First-principles data

rVV10 run on WC-type niobium(III) nitride(11-20) in P-6m2, 4.4 Å film finished: workfunction = 4.1 eV; vs experimental value: NbN (phase not stated): work function = 3.92 eV
r²SCAN+D3(BJ) run on Nb₂WMoSe₈ in Pmm2 finished: DOS near EF (about ±0.4 eV) = 0.483 states/eV per atom
DFT (PBE) run on Cd2STe in R3m finished: a = 4.434 Å, cell parameter along the c axis = 21.81 Å, calculated density = 5.157 g/cc, mean distance to the closest neighbouring atom = 2.645 Å, separation of the closest pair of atoms = 2.560 Å
DFT (PBE) run on chromium disilicide (CrSi₂) in I4/mmm (remark: doubtful) finished: DOS near EF (about ±0.2 eV) = 0.106 states/eV per atom
DFT (PBE) run on titanium monosulphide (TiS), (10-10)-oriented slab, about 8 Å thick, with Se for the outermost S finished: mean distance to the closest neighbouring atom = 2.427 Å, separation of the outermost nuclei along the surface normal = 8.012 Å, minimum distance d_min from a substitution site to any atom in the rest of the slab = 2.613 Å
DFT (PBE) run on Hf₂TiN₃(001) in I4/mmm, 6.7 Å film finished: mean distance to the closest neighbouring atom = 2.164 Å, geometric slab thickness excluding atomic radii = 4.623 Å, separation of the closest pair of atoms = 2.087 Å
DFT (LDA) run on AgTcO4 in I41/a, (001) surface, 11.1 Å film finished: conduction band minimum below the vacuum level = 6.1 eV
rSCAN run on tungsten hemiboride (W₂B) in I4/mcm, under -2% of biaxial strain in the (001) plane finished: DOS near EF (about ±0.4 eV) = 0.511 states/eV per atom
DFT (PBE) run on SnPtS₄(110) in Imma, 7.6 Å film finished: VBM depth below vacuum = 5.7 eV
PBE+D3(BJ) run on InGaSb₂ in P1, zinc at the indium position (Zn(In)) (site 1 of 3), 1 in 6 (remark: doubtful: it includes the strain energy of another functional's geometry) finished: substitution energy E_sub = 0.3 eV
DFT (PBE) run on CdInGaSe₄ in I-4 finished: C33 = 42.20 GPa, C44 = 21.93 GPa, highest Γ-point phonon frequency of the simulation cell = 235.5 cm^-1, energy of mixing ΔE_mix (reference states: CdGa₂Se₄ and CdIn₂Se₄, both in space group I-4) = -0.151 meV per atom, Poisson's ratio (Voigt–Reuss–Hill average) = 0.254, longitudinal sound speed in the polycrystalline material = 3.126 km/s
DFT (PBE) run on Au₂Bi in Fd-3m (remark: doubtful) finished: DOS near EF (about ±0.4 eV) = 0.232 states/eV per atom